compound, case, method, remark, result
Si3Ge (P-4m2) at a substitutional Bi doping level of 1.5×10²¹/cm³ (12.5% of Ge positions), "chemically ordered alloy, periodic neutral impurities, r2SCAN lattice of the undoped host, spin-orbit coupling neglected", HSE06 on r2SCAN geometries, not checked against measurements; the sampled k-points may miss some valleys, Fermi level above the conduction band edge (undoped host with as many electrons in jellium) 0.549 eV
SiGe (F-43m) with P on 3.12% of the Si sites (7.3×10²⁰ cm⁻³), "ordered alloy, periodic array of neutral dopants, at the undoped r2SCAN lattice, no spin-orbit coupling", HSE06 on r2SCAN geometries, not checked against measurements, Fermi level above the conduction band edge (undoped host with as many electrons in rigid bands) 0.242 eV; density of states at the Fermi level (undoped host with as many electrons in rigid bands) 4.8e+21 per eV per cm³
InGaZnO4 (space group R3m) doped with 3.1×10²¹ cm⁻³ Ta on 25% of the Ga sites, "gallium and zinc occupying different crystal layers, neutral dopant superlattice, r2SCAN cell parameters of the undoped host, SOC excluded", r2SCAN, "not checked against measurements; the band is ill-defined, so it's taken as rigid; dopant states pin the Fermi level, so the carrier count is an estimate", Fermi level above the conduction band edge 2.204 eV
InGaZnO4 (R3m) doped with fluorine to 7.7×10²⁰ atoms/cm³ (1.56% of the oxygen sites), "crystal with Ga and Zn in separate layers, periodic array of neutral dopants, site beside 1 Ga and 3 Zn, at the undoped r2SCAN lattice, site symmetry 3m, no spin-orbit coupling", r2SCAN, "not checked against measurements; another form is close in energy, and other methods may prefer it", Fermi level above the conduction band edge (undoped host with as many electrons in jellium) 1.003 eV
"Si-substituted ZnO (P63mc, Zn-site dopant fraction 1.39%, dopant density 5.9×10²⁰ cm⁻³)", "periodically doped with neutral impurities, r2SCAN cell parameters from before doping, excluding SOC", LAK on r2SCAN geometries, not checked against measurements, Fermi level above the conduction band edge (undoped host with as many electrons in jellium) 1.185 eV
"Si-doped GaAs (F-43m, 3.4×10²⁰ cm⁻³, 1.56% of Ga sites substituted)", "periodically doped with neutral impurities, r2SCAN cell parameters from before doping, excluding SOC", TASK on r2SCAN geometries, not checked against measurements; the sampled k-points may miss some valleys, Fermi level above the conduction band edge (undoped host with as many electrons in jellium) 0.538 eV
3C-SiC (F-43m) with Te on 6.25% of the Si sites (3.0×10²¹ cm⁻³), "periodic array of neutral dopants, at the undoped r2SCAN lattice, no spin-orbit coupling", TASK on r2SCAN geometries, not checked against measurements; the Fermi level is uncertain, Fermi level above the conduction band edge 1.427 eV
β polymorph of Ga2O3 (C2/m) with 6.3×10²⁰ silicon atoms per cm³ in place of 1.67% of its gallium atoms, "neutral dopant in a periodic supercell, site coordinated by 4 O, undoped r2SCAN lattice parameters, without SOC", LAK on r2SCAN geometries, not checked against measurements, Fermi level above the conduction band edge (undoped host with as many electrons in jellium) 0.820 eV
ZnO (P63mc) with H on 2.08% of the O sites (8.8×10²⁰ cm⁻³), "periodic array of neutral dopants, at the undoped r2SCAN lattice, site symmetry 3m, no spin-orbit coupling", TASK on r2SCAN geometries, "not checked against measurements; another form is close in energy, and other methods may prefer it", Fermi level above the conduction band edge (undoped host with as many electrons in rigid bands) 0.979 eV; density of states at the Fermi level (undoped host with as many electrons in rigid bands) 1.7e+21 per eV per cm³
3C-SiC (F-43m) with Te on 1.56% of the Si sites (7.6×10²⁰ cm⁻³), "periodic array of neutral dopants, at the undoped r2SCAN lattice, no spin-orbit coupling", TASK on r2SCAN geometries, not checked against measurements, Fermi level above the conduction band edge 0.653 eV
"1.56 at.% P-substituted Ge (Fd-3m, impurity density 6.8×10²⁰ cm⁻³)", "neutral dopants on a regular lattice, r2SCAN cell of the dopant-free crystal, SOC off, L valley used for the CBM", LAK on r2SCAN geometries, not checked against measurements, Fermi level above the conduction band edge (undoped host with as many electrons in rigid bands) 0.374 eV; density of states at the Fermi level (undoped host with as many electrons in rigid bands) 4.8e+21 per eV per cm³
Si3Ge (P-4m2) with P on 2.08% of the Si sites (7.5×10²⁰ cm⁻³), "ordered alloy, periodic array of neutral dopants, site beside 4 Si, at the undoped r2SCAN lattice, site symmetry -42m, no spin-orbit coupling", r2SCAN, "not checked against measurements; another form is close in energy, and other methods may prefer it; the sampled k-points may miss some valleys", Fermi level above the conduction band edge (undoped host with as many electrons in jellium) 0.397 eV
P63mc ZnO containing 1.2×10²¹ cm⁻³ of La_Zn substitutional defects (2.78% of Zn sites), "periodically doped with neutral impurities, r2SCAN cell parameters from before doping, excluding SOC", r2SCAN, not checked against measurements, Fermi level above the conduction band edge 1.179 eV
InGaZnO4 (space group R3m) doped with 1.4×10²¹ cm⁻³ Si on 11.1% of the Zn sites, "gallium and zinc occupying different crystal layers, neutral dopant superlattice, r2SCAN cell parameters of the undoped host, SOC excluded", LAK on r2SCAN geometries, not checked against measurements, Fermi level above the conduction band edge (undoped host with as many electrons in jellium) 1.855 eV
cubic In2O3 (space group Ia-3) in which Ta replaces 3.12% of the In atoms (9.5×10²⁰ cm⁻³), "ordered array of neutral impurities, 6 nearest-neighbor O, pure host's r2SCAN lattice, local symmetry 2, spin-orbit coupling neglected", HSE06 on r2SCAN geometries, "not checked against measurements; another form is close in energy, and other methods may prefer it", Fermi level above the conduction band edge (undoped host with as many electrons in rigid bands) 1.708 eV; density of states at the Fermi level (undoped host with as many electrons in rigid bands) 2.3e+21 per eV per cm³
"Te-doped InAs (F-43m, 5.6×10²⁰ cm⁻³, 3.12% of As sites substituted)", "neutral dopants in a periodic supercell, lattice constants fixed at the undoped r2SCAN+rVV10 values, without SOC", HSE06 on r2SCAN geometries, not checked against measurements, Fermi level above the conduction band edge (undoped host with as many electrons in rigid bands) 1.359 eV; density of states at the Fermi level (undoped host with as many electrons in rigid bands) 3e+21 per eV per cm³